Crystal & Symmetry & Case & Method & Result \\
\hline
cubic LaInF$_6$ & Fm-3m & p-type transport & r²SCAN + spin-orbit coupling & Seebeck coefficient at 900 K (doping 1e+18 per cm³) 854 μV/K; Seebeck coefficient at 900 K (doping 1e+19 per cm³) 656 μV/K; Seebeck coefficient at 900 K (doping 1e+20 per cm³) 458 μV/K; Seebeck coefficient at 900 K (doping 1e+21 per cm³) 262 μV/K \\
gehlenite (Ca$_2$Al$_2$SiO$_7$) & - & - & DFT (r2SCAN) & largest longitudinal e 0.30 C/m²; largest longitudinal d 3.4 pC/N; largest shear d 8.6 pC/N; size of hydrostatic d 0.0 pC/N; largest longitudinal g 43.5 mV m/N; largest thickness coupling k2 0.6 % \\
monoclinic La$_2$YScO$_6$ & P2$_1$/c & n-type carriers & r²SCAN + spin-orbit coupling & Seebeck coefficient at 600 K (doping 1e+18 per cm³) -681 μV/K; Seebeck coefficient at 600 K (doping 1e+19 per cm³) -484 μV/K; Seebeck coefficient at 600 K (doping 1e+20 per cm³) -289 μV/K; Seebeck coefficient at 600 K (doping 1e+21 per cm³) -122 μV/K \\
orthorhombic Li$_2$MnBr$_4$ & Cmmm & - & r²SCAN+U and HSE06 & electronic permittivity 3.35; ionic permittivity 7.50; refractive index 1.83; birefringence 0.064; reflectance below the gap 0.086; electronic polarisability 17.6 Å³ per formula unit \\